Within r2SCAN+rVV10, a freestanding HfO2 membrane with (211) faces and 5 cation layers, derived from the antipolar orthorhombic Pbca polymorph (orientation given for a 10.0 × 5.2 × 5.0 Å bulk cell, uncapped film at its equilibrium in-plane lattice constants, areas referred to the as-cut film) (remark: this method missed its lab check) is found to have a Δd_1,2/d_bulk (cation layers counted from the surface, average of both surfaces) of 1.4 % and a Δd_2,3/d_bulk (cation layers counted from the surface, average of both surfaces) of 1.2 %.
a polar o-phase (Pca21) Hf0.5Zr0.5O2 (001) film with 2 layers of metal ions and vacuum on both sides (polar axis: c, ordering: alternate Hf and Zr planes, adsorbates per 26 Å²: 1 OH⁻ on positive face, 1 H⁺ on negative face) was studied in r2SCAN+rVV10 (remark: not checked against measurements; it may have no barrier to the lower form; only metastable), where its cation interlayer relaxation Δd_1,2 vs. bulk (counted from the P+ surface) equals -5.9 %.
Within r2SCAN+rVV10, a freestanding ZrO2 membrane with (211) faces and 5 cation layers, derived from the antipolar orthorhombic Pbca polymorph (Miller indices referred to a 10.1 × 5.3 × 5.1 Å cell, clean surface) (remark: this method missed its lab check) is found to have a Δd_1,2/d_bulk (cation layers counted from the surface, average of both surfaces) of 0.3 % and a Δd_2,3/d_bulk (cation layers counted from the surface, average of both surfaces) of 0.1 %.